Computed values

P substituting for Si at the tetragonal MoSi<sub>2</sub>(110)/N-terminated TiN(111) coincidence interface, areal solute density 1/0.71 nm⁻², commensurate 4:9 surface cells, θ = 0.1°, ε(TiN) = 0.9%, 0.6%
functional: DFT (r2SCAN)
remark: this method missed its lab check; an idealized interface, with no sites tried inside the TiN; the fracture surfaces are metastable
Rice-Wang change in work of separation per solute atom, solute on the MoSi<sub>2</sub> fracture surface (negative if embrittling): -0.94 eV
ΔW<sub>sep</sub>/A, solute on the MoSi<sub>2</sub> fracture surface: -0.21 J m-2

the aqueous reaction HCl + Ti(OH)3(NHTiF3) → TiF3Cl + Ti(OH)3(NH2), undissociated molecules at 1 mol/L in pure water, no explicit solvent
functional: DLPNO-CCSD(T)/CBS//B3LYP-D4 plus ωB97M-V/SMD solvation
remark: checked against only a few measurements
reaction Gibbs energy Δ<sub>r</sub>G at 25 °C: -105.4 kJ/mol

amorphous In-Ga-Zn oxide (In:Ga:Zn = 3:2:1), Ga atom (bonded to 4 O; 3.06 Å from the defect) at an O vacancy with one H 2.3 Å away (charge -1; as H on metal; the missing O was bonded to 2 In and 2 Ga; the metals nearest to the vacant site are In at 1.8 Å, Ga at 2.2 Å, In at 2.4 Å, Ga at 2.4 Å and In at 2.8 Å)
functional: HSE06 on r²SCAN geometries
remark: such values missed their lab check; a learned potential made the glass; metals trap two of the electrons, and in HSE06 such forms are almost never as stable as charge +1
⁷¹Ga quadrupolar coupling constant C_Q: 24.8 MHz

ordinary-density a-SiO<sub>2</sub> from a bond-switching model, with one extra Co atom, charge state 0, averaged over cells
functional: HSE06 on r²SCAN geometries
remark: not checked against measurements; the glass is a bond-switching model; an electronic state is unsure
barrier to diffuse 10 Å from its lowest-energy site: 1.11 eV

cyclo[CCCHCHCH] adsorbed on Al/Cu-terminated η2-CuAl(001) (axes b < c < a)
functional: rev-vdW-DF2
remark: this method missed its lab check
energy of formation from CH<sub>4</sub>(g) and H<sub>2</sub>(g): 5.67 eV

4H-silicon carbide, vanadium replacing Si neighboring B replacing Si, 4H polytype, charge -1, spin 1/2, on the hexagonal site of Si and the quasi-cubic site of Si, about C1 symmetry, nucleus: C with 3 Si at 1.87 to 1.88 Å and 1 V at 2.02 Å, 2.02 Å from the atom with the most spin
functional: hybrid DFT (HSE06)
¹³C hyperfine tensor eigenvalue with the smallest absolute value: -18.2 MHz
intermediate-magnitude principal value of the ¹³C hyperfine tensor: -19.9 MHz
largest-magnitude principal component of the carbon-13 HFC tensor: -21.5 MHz
core contribution to A<sub>iso</sub>(¹³C): 2.88 MHz

low quartz (silicon dioxide), Hf<sub>Si</sub>–Hf<sub>Si</sub>, charge +1, spin 1/2, about C1 symmetry, nucleus: Si with 4 O at 1.61 Å, 4.22 Å from the atom with the most spin
functional: DD-PBE0 on HSE06 geometries
remark: the isotropic part lacks core polarization
²⁹Si isotropic hf coupling (A<sub>xx</sub> + A<sub>yy</sub> + A<sub>zz</sub>)/3: -0.61 MHz
b(²⁹Si) (A∥ = a + 2b): -0.24 MHz

F-terminated diamond(100)-(2×1) with one F per dimer atom, etch step (*C)2(*CF)CF + F(g) → (*C)2CF2 + *CF• (F• breaking the C-C dimer bond), A = 1.01 nm² per surface cell
functional: transition-state theory on HSE06-D3(BJ)//r²SCAN+rVV10 with a CCSD(T) cluster correction
remark: this method missed its lab check on barriers; semilocal DFT tends to lower or remove radicals' barriers
lg(r/s⁻¹) per free surface site at 25 °C, starting from the gas at a pressure of 1 Torr: -48.6
lg(r/s⁻¹) per free surface site at 250 °C, starting from the gas at a pressure of 1 Torr: -26.1
lg(r/s⁻¹) per free surface site at 600 °C, starting from the gas at a pressure of 1 Torr: -14.2

beta-gallium(III) oxide, Va<sub>Ga</sub>–F<sub>O</sub>, Ga site with 4 O neighbours at a mean 1.84 Å and O site with 3 Ga neighbours at a mean 1.91 Å, magnetic moment 1 μ_B at q = -1 and 0 μ_B at q = -2, metastable configuration at q = -2
functional: hybrid DFT (HSE06)
remark: the host also self-traps holes; such barriers missed their lab check, and real ones can be far lower
Marcus activation energy for hole capture by the defect in charge state -2: 0.18 eV

(10-10) face of GaN with no preadsorbed species, etch step *NH2 + *NH → *N + NH3(g) (NH3 forming from NH2 and a neighbouring NH; once the site has reacted with 3 HBr), 0.99 nm² slab model
functional: RPBE//r²SCAN+rVV10
remark: not checked against measurements; the initial surface may have a lower form
reaction energy to separated products: 2.73 eV
E(adsorbed products) − E(reactants), before desorption: 2.34 eV

alpha-Al2O3 (R-3c), Ge on Al's site next to N on O's site, charge -1, spin 1/2, about C1 symmetry, nucleus: N with 1 Ge at 1.79 Å and 3 Al at 1.84 to 1.93 Å, part of the defect, 1.79 Å from the atom with the most spin
functional: r²SCAN on HSE06 geometries
remark: this charge is never the stable one
¹⁴N quadrupole coupling constant e²qQ/h: 1.97 MHz
atomic spin population (Voronoi partitioning): 0.098 electrons

α-PdCl<sub>2</sub>(110) slab, reaction Pd(acac)2* → Pd vacancy + Pd(acac)2(g) at a top Pd atom (originally bonded to 4 Cl), A = 1.55 nm² per surface cell
functional: HSE06-D3(BJ)//r²SCAN+rVV10
remark: not checked against measurements; a state may be metastable
desorption energy of the etching product: 2.72 eV

amorphous InGaO_x (In/Ga = 1/5), O atom (bonded to 2 In and 1 Ga; 3.44 Å from the defect) at interstitial H (charge +1; as a hydroxyl; nearest metals Ga at 2.5 Å, Ga at 2.6 Å, In at 2.8 Å, Ga at 2.8 Å and In at 2.9 Å)
functional: HSE06 on r²SCAN geometries
remark: such values missed their lab check; a learned potential made the glass
¹⁷O NMR quadrupolar coupling parameter C_Q: 5.96 MHz

Ta-doped β-Ga<sub>2</sub>O<sub>3</sub> (C2/m, 4.17% of Ga sites substituted, 1.6×10²¹ cm⁻³), neutral dopant in a periodic supercell, site coordinated by 6 O, undoped r2SCAN lattice parameters, C<sub>s</sub> site symmetry, without SOC
functional: TASK on r²SCAN geometries
remark: the same calculation in HSE06 missed its lab check; dopant states pin the Fermi level, so the carrier count is an estimate
computed doping-induced band gap change between the host-like band edges: 0.127 eV

Cu (Fm-3m), Zr-S pair (Zr on Cu's site and S on Cu's site), 108-site supercell, 3.15 Å apart, on lattice sites 3.57 Å apart, sharing 4 host neighbours
functional: DFT (r2SCAN)
relaxation volume difference ΔΩ<sub>rel</sub> (pair minus sum of isolated defects): 1.6 Å3
largest shift in position of any host atom: 0.16 Å
q<sub>Bader</sub>(Zr): 1.50 e
nearest Zr–Cu separation: 2.63 Å
offset Δr(Zr) from the lattice site: 0.02 Å
q<sub>Bader</sub>(S): -0.76 e

Zn(C<sub>2</sub>H<sub>5</sub>)<sub>2</sub>* → Zn(C<sub>2</sub>H<sub>5</sub>)* + C<sub>2</sub>H<sub>5</sub>* elementary step on iridium (111) with 3.1 acac ligands per square nanometre, 1.61 nm² cell, acac: acetylacetonate
functional: rev-vdW-DF2
remark: this method missed its lab check on clean surfaces' barriers; the layer has a lower arrangement that the search missed; the layer rearranges into a higher form than its reference, and a lower one may exist; the search may have missed a lower arrangement of the layer; getting through the layer probably has a higher barrier
apparent activation barrier, referenced to the gas-phase reactant: 0.05 eV